At the HSE06 level, MgVO2 (R-3m) shows a theoretical band gap E<sub>g</sub> of 3.2 eV.
At the HSE06 level, MnPt<sub>15</sub>Se<sub>16</sub> (#42) shows a theoretical band gap E<sub>g</sub> of 1.0 eV.